Calculated properties

Formula; Symmetry; Case; Functional; Result
NbW2CrN2; P4mm, No. 99; -; r2SCAN; "cell parameter a 3.026 angstrom; c 7.566 angstrom; mass density 12.96 g cm⁻³; mean NN distance 2.110 angstrom; Nb–neighbour distance averaged over the 5 closest atoms 2.189 angstrom"
Fe2P2O7; -; slab cut parallel to the (010) plane, thickness ≈ 12 Å; PBEsol; "cell parameter a 4.718 angstrom; length of lattice vector b 6.497 angstrom; mean NN distance 1.617 angstrom; geometric thickness (center to center of the outermost atoms) 10.71 angstrom"
Mo2SeTe3; P2/m, No. 10; -; r²SCAN+rVV10; "cell parameter a 6.022 angstrom; length of lattice vector b 3.481 angstrom; c 13.98 angstrom"
NbMo3S4Se4; Pmm2, No. 25; antimony substituting for selenium (Sb_Se) (next to 3 Mo), substituted fraction x = 1/8; r²SCAN+D3(BJ); "cell parameter a 3.294 angstrom; length of lattice vector b 12.44 angstrom; c 5.701 angstrom; average of the 3 shortest interatomic distances from the doping site 2.745 angstrom; relative change in volume per atom 0.057 %"
CaNi2Ga; C2/m; Ti substituting for Ca (20-fold site), 1 in 9; r2SCAN; "cell parameter a 8.966 angstrom; length of lattice vector b 5.174 angstrom; c 8.373 angstrom; average of the 20 shortest interatomic distances from the doping site 3.106 angstrom; relative change in volume per atom -1.603 %"
Ta8VN9; R3m, No. 160; near pair; r2SCAN; "cell parameter a 8.756 angstrom; c 17.17 angstrom; shortest V–V distance 2.798 angstrom"
Sb2AsS2; C2/m; -; r²SCAN+D3(BJ); "cell parameter a 10.85 angstrom; length of lattice vector b 3.944 angstrom; c 12.50 angstrom"
Cd2OSe; I-42d, No. 122; bismuth substituting for cadmium (Bi_Cd), substituted fraction x = 1/16; r2SCAN; "cell parameter a 5.632 angstrom; c 11.08 angstrom; average of the 2 shortest interatomic distances from the doping site 2.334 angstrom; relative change in volume per atom 1.862 %"
Ti3Ta2Ge3; P63/mcm, No. 193; -; r2SCAN; "cell parameter a 7.620 angstrom; c 5.304 angstrom"
MgZn2Te3; P21; -; r2SCAN; "cell parameter a 6.252 angstrom; length of lattice vector b 6.232 angstrom; c 9.833 angstrom"
AgNb3O8; Cm, No. 8; sulfur substituting for oxygen (S_O) (site 7 of 8), substituted fraction x = 1/24; PBEsol; "cell parameter a 13.21 angstrom; length of lattice vector b 3.848 angstrom; c 7.270 angstrom; average of the 3 shortest interatomic distances from the doping site 2.446 angstrom; relative change in volume per atom 3.223 %"
Sn6AsTe3S2; C2/m; -; PBEsol; "cell parameter a 7.332 angstrom; length of lattice vector b 12.73 angstrom; c 7.358 angstrom"